* 0.7 µm of AlP, doped to 1e15 cm⁻³: golden-rule ionisation rates on PBE orbitals with energies matched to HSE06 electron threshold energy for impact ionization 4.06 eV